First-principles data

UAsN (P4/nmm) | r2SCAN | theoretical density: 10.88 g/cc | cohesive energy: 5.56 eV/atom
LiNi₃B₂ (Imma) | r2SCAN | V/N: 9.6 Å³/atom
MoO₂Cl₂·H₂O (Pmn2₁) | r2SCAN+rVV10 | calculated band gap: 2.64 eV
GdBi₂ (P4/nmm) | r2SCAN | maximum local moment m_max: 7.15 μB | saturation magnetization: 0.00 T | modulus of the electron spin polarization P(EF): 0.0 % | magnetic energy difference ΔE = E_other − EFM (lowest-energy other order): -31.1 meV per magnetic atom
CaAu₂Al (P6₃/mmc) | r2SCAN | V/N: 20.8 Å³/atom
K₁₀Pd₅Cl₂₄ (P4/mmm) | HSEsol | magnetic moment per atom: 0.00 Bohr magnetons per atom
Ra₂SnBr₃Cl₃ (Pnma) | HSEsol | magnetic moment per atom: 0.00 Bohr magnetons per atom
ZrFe4P2 (P42/mnm) | PBEsol | calculated band gap: 0.00 eV
SmCrO4 (I41/amd) | r2SCAN+U (remark: 4f moments left out) | maximum local moment m_max: 0.79 μB | saturation magnetization: 0.14 T | magnetic energy difference ΔE = E_other − EFM (lowest-energy other order): 4 meV per magnetic atom
NdTaS₃ (Pma2) | PBE | formation energy from the elements: -1.58 eV/atom
V₃O₂N₂H (P-6m2) | PBE | theoretical density: 5.32 g/cc | decomposition energy (negative if stable): 83 meV/atom | cohesive energy: 5.81 eV/atom | Fermi-level density of states: 0.43 per eV per atom
Cu₃W₂Cl₉ (P1) | r2SCAN+rVV10 | calculated smallest direct gap: 1.65 eV
LaZr2S4 (P2/m) | r2SCAN | V/N: 22.9 Å³/atom
MgVO₂ (I4₁/amd) | r2SCAN+U | formation energy from the elements: -2.58 eV/atom
C14 Laves phase Mo₂Ni₃Si | r2SCAN | compression modulus: 263 GPa
Cs₂LiSiS₄ (C2/m) | r2SCAN | calculated band gap: 2.60 eV